First-principles data

Calculations on Ca3Y (space group P-6m2) with DFT-r2SCAN yield a magnetic moment per atom of 0.00 μB/atom.

Calculations on monoclinic SrCuAs2O7 (space group #14) with DFT-r2SCAN yield a magnetic moment per atom of 0.00 μB/atom.